DFT results

Formula; Symmetry; Case; Method; Remark; Result
orthorhombic iron cobalt nickel boride (Fe3Co4NiB4); Cmm2; neutral Ni on the Fe site (NiFe) (next to 4 B, 8 Co, 2 Fe and 1 Ni), pure-element reservoirs, 36-atom supercell; PET-OMat-S (machine-learned potential); -; formation energy 0.05 eV
trigonal scandium hafnium nitride (Sc2Hf3N4); P-3m1; (10-10)-oriented surface, 11.0 Å thin film; WC; doubtful: it includes the strain energy of another functional's geometry; surface energy 3.03 J/m2
tungsten vanadium selenide (WV3Se8); -; ultrathin sheet; PBEsol+DMFT; -; "largest lasting moment of a d shell in the paramagnet 0.613 μB; largest instantaneous moment of a d shell 1.881 μB"
orthorhombic ordered MnNi5Al1.5Ga0.5; Amm2; -; PBEsol; -; "density 7.789 g/cm³; mean distance to the nearest neighbour 2.455 Å; lattice constant a 5.279 Å; lattice constant b 5.280 Å; lattice constant c 12.97 Å; mean distance from Ga to its 12 nearest neighbours 2.519 Å"
monoclinic cadmium tin iodide (CdSn2I6); C2/m; neutral I self-interstitial (I_i), 27-atom simulation cell; r2SCAN+D3(BJ); doubtful: the cell, or its vacuum, may be too small for this result; "calculated widest gap near the Fermi level 0.568 eV; calculated gap between filled and empty levels 0.000 eV"
LiCdInTe2Se; P1; -; PBEsol; -; elastic Debye temperature 164.7 K
(110) tetragonal Mg-Sc-Ru compound MgSc3Ru2 surface; P4/mmm; 6.8 Å thin film; r²SCAN; -; "mean distance to the nearest neighbour 2.753 Å; distance between the film's outermost nuclei 4.655 Å; shortest distance between two atoms 2.600 Å"
Zr3S3Se2Te; P3m1; Sc substituting for Zr (next to 6 S), 1 in 12; TM; doubtful: it includes the strain energy of another functional's geometry; substitution energy 0.12 eV